Simulation summary

hydroxylated monoclinic ZrO2(-111), with 4.5 bridging OH per nm², reaction [C4H10O3P]H* + MoO2Cl2 → [C4H10O3P]MoO2Cl* + HCl at a full inhibitor layer of butylphosphonic acid (bound by BuPO3H2 + OH* → PC4H10O3* + H2O; 4.5 per nm²), 1.33 nm² cell, gas at 10 Pa
functional: transition-state theory on r²SCAN+rVV10
remark: not checked against measurements; an unconfirmed saddle; the reference layer relaxed to a lower form; with estimated vibrations
Arrhenius activation energy of the reaction from the adsorbed state (400 °C): 0.67 eV
log10 of the prefactor of the reaction from the adsorbed state in s⁻¹ (400 °C): 12.4
log10 of the rate constant of the reaction from the adsorbed state in s⁻¹ (400 °C): 7.4
log10 of the reaction probability per collision (400 °C): -6.2

diamond-cubic Ge in Fd-3m, C on Ge's site next to a vacancy of Ge, net spin 2 μB at charge -2 and 1 μB at charge -3
functional: DD-r²SCAN
remark: the spin is unsure; less sure for a partly filled level; depends on the cell's size; such values missed their lab check
vertical photoionization energy (electron release from charge -3): 0.16 eV
vertical emission energy if radiative (hole capture at charge -3): 0.55 eV
vertical photoionization energy (hole release from charge -2): 0.66 eV

bare RuAl(110), surface Ru atom (bonded to 6 Al and 4 Ru, and to Cl and Hf of the adsorbate; 0.2 Å above the adsorbate-free surface's top heavy atom) beside reacted HfCl4 (split into Cl3Hf (on Al and Ru) and Cl (on Al and Ru)), coverage 1.00 per nm²
functional: r²SCAN on r²SCAN+rVV10 geometries
remark: other products may be lower
Bader charge of Ru (ground state): -1.60 e
Bader charge of Ru (with the core hole, counting its charge): -1.44 e

non-polar orthorhombic Hf0.5Zr0.5O2 (space group Pbcn) doped with 6.25 cat.% Te, stress-free, Hf15Zr15Te2O64 SQS supercell, one configuration
functional: r²SCAN+rVV10
volume per cation site: 36.90 Å³

wurtzite BeO in P63mc, In on Be's site, charge +1
functional: DFT-HSE06
remark: from a small supercell, whose images affect the defect strongly
distance from In to O (the 3 nearest O): 1.95 Å
stretching force constant between In and O (the 3 nearest O): 20.1 eV/Å²
distance from In to O (the 4th nearest O): 1.96 Å
stretching force constant between In and O (the 4th nearest O): 18.3 eV/Å²

α-GeSe in Pnma, No. 62, zirconium atom occupying a germanium lattice site
functional: DFT-HSE06
remark: a further charge may be stable
highest stable charge: 2 e
lowest stable charge: 0.00 e

clean tungsten (110) surface, full inhibitor layer of hexamethyldisilazane (bound by SiMe3(NHSiMe3) → Si2C6H18N* + ½ H2), surface cell area 1.48 nm², 2.0 molecules nm⁻²
functional: r²SCAN+rVV10
remark: a molecule has in effect broken
work function: 2.97 eV

C in Fd-3m, No. 227, substitutional manganese, net charge: +1, number of unpaired electrons: 2
functional: DFT-PBEsol
remark: from a small supercell, whose images affect the defect strongly
distance from Mn to C (the 4 nearest C): 1.76 Å
stretching force constant between Mn and C (the 4 nearest C): 26.5 eV/Å²

gaseous Al(OH)2, name: dihydroxoaluminium
functional: ωB97M-V without VV10//ωB97X-D3(BJ)
remark: not checked against measurements
mean static electronic polarizability: 6.76 Å³

transition state in the aqueous cleavage of the Si-C bond of Si(OH)2F-CH3 (a cluster model of a low-k organosilicate) by water, 3 further explicit waters, in pure water, direct path with no adduct; at this point: Si-O forms, Si-C breaks and 3 H transfers
functional: ωB97M-V/SMD//B3LYP-D4
Si-C Wiberg bond order (bond to the leaving group): 0.43
intrinsic atomic orbital charge on the central Si: 1.89 e
intrinsic atomic orbital charge on the leaving C: -0.89 e
Si-O Wiberg bond order (forming bond): 0.59

bare GaN(10-10), O atom (in CH3O; bonded to C, and to Ga of the surface) of reacted MeOH (split into CH3O (on Ga) and H (on N)), coverage 1.01 per nm²
functional: r²SCAN+rVV10
remark: other products may be lower
bond length O-C: 1.41 Å
bond length O-Ga (to the surface): 1.80 Å
height above the adsorbate-free surface's top heavy atom: 1.9 Å

HCl adsorbed on fluorinated MgO(111), with 13.1 bridging F per nm², molecular adsorption, coverage 1.09 nm⁻²
functional: rev-vdW-DF2//r²SCAN+rVV10
remark: not checked against measurements
adsorption energy (negative if bound): -0.12 eV

the gas-phase dissociation VF4 → VF3 + F
functional: CCSD(T)//ωB97X-D3(BJ)
remark: not checked against measurements; some of this molecule's thresholds have a large triples correction; a structure keeps a stray imaginary mode
bond dissociation energy at 0 K: 4.68 eV

aqueous reaction in which HBr breaks the Sn-O bond of the Sn(CH3)(OH)2-OSn(OH)2CH3 cluster (a model for a tin-oxo metal oxide resist), extra explicit H2O: 3, etchant: 1 mol/L, preassociated, pathway: metal binds incoming ligand first
functional: LC-ωPBE-D3(BJ)/SMD//B3LYP-D4
remark: this method missed its lab check; the change with temperature is unreliable; rough, as its top isn't a saddle; the metal has fewer neighbors than in many solids, so may react far more easily than its film; the metal may hold too few waters; ωB97M-V's barriers on metals are below measured ones; forms with a further bridge, which can be much lower, were left out
log10 of the Eyring rate per bond in s⁻¹ (80 °C, 1 mol/L of preassociated etchant): 6.2

the reaction Al(C2H5)I* → AlI* + C2H5* on Al-terminated θ-CuAl2(001)
functional: r²SCAN+rVV10//rev-vdW-DF2
remark: the same calculation in rev-vdW-DF2 missed its lab check
activation barrier from the adsorbed reactant: 0.61 eV

amorphous In-Ga-Zn oxide (In:Ga:Zn = 2:2:1), In atom (bonded to 5 O and 1 H; to 5 O without the defect; 2.03 Å from the defect) at interstitial H (charge -1; as H on metal; nearest metals Zn at 1.6 Å, In at 2.0 Å, In at 3.3 Å, Ga at 3.4 Å and In at 3.6 Å)
functional: DFT-r2SCAN
remark: such values missed their lab check, which had only other elements; a learned potential made the glass; usually not the lowest form at this charge; includes a lasting rearrangement of the glass
quadrupole coupling C_Q of ¹¹⁵In: -188 MHz
field-gradient asymmetry η: 0.54

polar Pca2₁ ZrO2 containing Sc on 12.5% of cation sites together with compensating O-site vacancies on 3.12% of O sites, zero stress, single Zr28Sc4O62 SQS, lowest-energy unconstrained switching path found, 32 f.u. reversed
functional: DFT-r2SCAN
remark: not checked against measurements; the polar phase is strongly distorted
switching barrier: 10.3 meV per formula unit

rutile TiO2 with 3 Hf for Ti in 8 formula units, one quasi-random cell, stress-free, space group Imm2, the ideal rutile cell's axes a ≤ b
functional: r²SCAN+rVV10
remark: not checked against measurements
lattice constant a: 4.692 Å
lattice constant b: 4.692 Å
lattice constant c: 3.053 Å
volume per formula unit: 33.59 Å³
largest deviation of a cell angle from 90°: 0.8 degrees

O interstitial near the amorphous HfO2/amorphous InGaZnO4 interface, 1.8 Å into the amorphous HfO2 from interface 1, bonded to 3 Hf at charge +2, bonded to 1 Ga + 2 Hf + 1 In at charge -2
functional: TASK
remark: one site in one model; a metastable level in HSE06; the defect moves or rebonds away from this site; not converged with the cell's size; the same calculation in HSE06 missed its lab check
transition level above valence band of amorphous InGaZnO4 (+2/+1): 1.04 eV

Cl_P substitutional impurity in free-standing 2D black phosphorus (phosphorene)
functional: DFT-HSE06
remark: such sites, shapes and spins missed their lab check
net spin moment (charge 0): 0.0 μB
distance from the Cl atom to its nearest neighbour, P (charge 0): 2.06 Å
Bader charge of the Cl atom (charge 0): -0.57 e
net spin moment (charge -1): 1 μB
distance from the Cl atom to its nearest neighbour, P (charge -1): 2.18 Å
Bader charge of the Cl atom (charge -1): -0.53 e

rock-salt TiN in Fm-3m, Au on Ti's site next to a vacancy of Ti, in the lowest form on its migration path
functional: RPBE
remark: not checked against measurements
lowest principal value of the elastic dipole (positive if it expands the crystal): 8.3 eV
middle principal value of the elastic dipole (positive if it expands the crystal): 14.4 eV
highest principal value of the elastic dipole (positive if it expands the crystal): 19.5 eV

diffusion of the Cu vacancy along the metastable form of the coincidence interface of Al-terminated θ-CuAl2(001) with N-terminated WC-type TaN(0001), matched at 3:15 surface cells, rotated by 15°, TaN strained by 0.1% and -3.7%
functional: RPBE
remark: the same calculation in r2SCAN missed its lab check; an idealized interface; the clean interface may be only metastable; a lower structure may exist
migration barrier (along [010]): 0.86 eV
migration barrier (along [-100]): 0.86 eV
migration barrier in the easiest direction minus the bulk's: 0.20 eV
migration barrier in the easiest direction minus the bulk's, plus the segregation energy: -0.52 eV

defect complex of an oxygen vacancy and an added sulfur atom near the a-Al2O3/a-InGaZnO4 heterointerface, distance from interface 2 into the amorphous Al2O3: 0.4 Å
functional: DFT-HSE06
remark: one site in one model
net spin moment (charge state 0): 0.00 μB
length of the S atom's shortest bond, to Al (charge state 0): 2.211 Å
intrinsic atomic orbital (IAO) charge of the S atom (charge state 0): -0.33 e

amorphous indium gallium zinc oxide with an atomic ratio of In:Ga:Zn = 1:1:2, Zn atom (bonded to 4 O; 3.64 Å from the defect) at an O vacancy holding two H (charge 0; as two H on metals; the missing O was bonded to 1 In, 1 Ga and 2 Zn; nearest metals In at 1.9 Å, Zn at 2.4 Å, Zn at 2.4 Å, Ga at 2.7 Å and Zn at 3.4 Å)
functional: DFT-r2SCAN
remark: such values missed their lab check; a learned potential made the glass; includes a lasting rearrangement of the glass
quadrupole coupling C_Q of ⁶⁷Zn: 27.0 MHz
field-gradient asymmetry η: 0.28

an isolated pair of neutral Na and S atoms, lowest electronic state found, the interaction energy over the bare nuclei's repulsion
functional: scalar-relativistic r²SCAN
remark: not checked against measurements
screening function (0.125 Å apart): 0.448
screening function (0.15 Å apart): 0.396
screening function (0.2 Å apart): 0.311
screening function (0.25 Å apart): 0.244
screening function (0.3 Å apart): 0.195
screening function (0.35 Å apart): 0.160

gaseous TiCl2(NMe2)2, name: dichlorobis(dimethylamido)titanium
functional: ωB97M-V without VV10//ωB97X-D3(BJ)
dipole moment: 4.36 D

InGaZnO4 in the amorphous phase, Zn atom (bonded to 5 O; 2.62 Å from the defect) at interstitial H (charge -1; as a hydroxyl; nearest metals Zn at 2.6 Å, Zn at 2.7 Å, In at 2.7 Å, Ga at 3.1 Å and Ga at 3.3 Å)
functional: HSE06 on r²SCAN geometries
remark: such values missed their lab check; a learned potential made the glass; metals trap two of the electrons, and in HSE06 such forms are almost never as stable as charge +1; includes a lasting rearrangement of the glass
quadrupole coupling C_Q of ⁶⁷Zn: 19.6 MHz

(1,5-cyclooctadiene)dimethylplatinum adsorbed on hydroxylated α-Al2O3(0001), with 15.3 bridging OH per nm², coverage 0.73 per nm², intact
functional: ωB97M-V//r²SCAN+rVV10
remark: not checked against measurements
adsorption energy (negative if bound): -0.98 eV

gas-phase reaction LaCl3(thf) → LaCl3 + THF, thf: tetrahydrofuran
functional: a collision-limit estimate on CCSD(T)//PBE0-D3(BJ)
remark: not checked against measurements
log10 of an upper bound on the high-pressure rate constant in s⁻¹ (200 °C): 3.6
log10 of an upper bound on the high-pressure rate constant in s⁻¹ (300 °C): 6.2
log10 of an upper bound on the high-pressure rate constant in s⁻¹ (400 °C): 8.0

Si(100)-(2×1), with one H on each dimer atom, band of the bend of SiH bonded to three Si (16 modes per cell), 1.2 nm² cell
functional: DFT-PBEsol
harmonic wavenumber (intensity-weighted mean): 586 cm-1

wet-chemical oxidation of SiGe by aqueous peracetic acid as modeled at the Si-H bond of the SiH2(GeH3)-H cluster, reactants plus 3 explicit H2O, etchant conc. 1 M, multistep oxidative route
functional: ωB97M-V/C-PCM//B3LYP-D4
remark: this method missed its lab check; the change with temperature is unreliable
log10 of the Eyring rate per bond in s⁻¹ (80 °C, 1 mol/L of etchant): -10.0

SiMe3(NEt2) adsorbed on hydroxylated anatase TiO2(001), with 4.7 terminal OH per nm², molecular adsorption, coverage 0.78 nm⁻²
functional: r²SCAN+rVV10
remark: the real surface's reconstruction is left out; at best metastable, as a reacted form is lower in r2SCAN+rVV10
net Bader charge on the adsorbate: 0.07 e
vacuum level shift on adsorption: -0.38 eV